Formula, Symmetry, System, Functional, Result
CoPdNi2Te6, #146, -, GAM, density of states within about 0.4 eV of the Fermi energy 0.691 states/eV per atom
Sr2AgAuBi2, #115, -, HSE06 hybrid DFT, "density of states within about 0.4 eV of the Fermi energy 0.055 states/eV per atom; energy of mixing ΔE_mix (reference states: SrAuBi and SrAgBi, both in space group F-43m) 2.526 meV atom⁻¹"
WMn2, Fd-3m, "Fe substituting for Mn, 1 in 16", OFR2, density of states within about 0.4 eV of the Fermi energy 1.260 states/eV per atom
LaPdIn4, #11, "gallium substituting for indium (6-fold site), site fraction 1/16", rev-vdW-DF2, density of states within about 0.4 eV of the Fermi energy 0.378 states/eV per atom
Ti17MoSi6C6, #38, -, TPSS, density of states within about 0.4 eV of the Fermi energy 0.582 states/eV per atom
perovskite LaNiO3, #167, "hafnium substituting for nickel, doped with 12.5% hafnium", r²SCAN+rVV10, density of states within about 0.4 eV of the Fermi energy 0.238 states/eV per atom
ordered PtS0.8SeTe0.2, #156, "neutral platinum monovacancy (site 4 of 5), periodic cell with 45 atoms", r2SCAN meta-GGA, density of states within about 0.4 eV of the Fermi energy 0.292 states/eV per atom
Mn5Si3-type pentaniobium trisilicide, -, "antimony substituting for silicon, site fraction 1/12", rMS-RPBEl, density of states within about 0.4 eV of the Fermi energy 0.598 states/eV per atom
layered perovskite Sr2VO4, -, "platinum substituting for vanadium, site fraction 1/5", DFT (PBEsol), density of states within about 0.4 eV of the Fermi energy 0.260 states/eV per atom; spin polarisation of the electronic states near the Fermi level 76.05 %; net magnetic moment of the simulation cell (spin only) 3.998 Bohr magnetons; largest on-site spin moment 0.759 Bohr magnetons
HfZrCS, P63mc, "Cl substituting for S, 1 in 8", DFT (PBEsol), density of states within about 0.4 eV of the Fermi energy 0.246 states/eV per atom
NbRhCoGa, I-4m2, -, HSE06 hybrid DFT, density of states within about 0.4 eV of the Fermi energy 0.160 states/eV per atom
ScRhNiZn, #216, "neutral antisite scandium on the zinc sublattice, periodic cell with 32 atoms", TM, density of states within about 0.4 eV of the Fermi energy 0.499 states/eV per atom
Au4Cu, #12, -, HSE06 hybrid DFT, density of states within about 0.4 eV of the Fermi energy 0.231 states/eV per atom
L12 PtCu3, -, "ruthenium substituting for platinum, site fraction 1/8", HSE06 hybrid DFT, density of states within about 0.4 eV of the Fermi energy 0.333 states/eV per atom; spin polarisation of the electronic states near the Fermi level -15.22 %; net magnetic moment of the simulation cell (spin only) 1.636 Bohr magnetons; largest on-site spin moment 1.520 Bohr magnetons
Y8Si3Te4Se, #166, -, rMS-RPBEl, density of states within about 0.4 eV of the Fermi energy 0.276 states/eV per atom
ordered TiTa0.5Nb0.5C2, #47, "neutral antisite niobium on the tantalum sublattice, periodic cell with 32 atoms", DFT (PBEsol), density of states within about 0.4 eV of the Fermi energy 0.285 states/eV per atom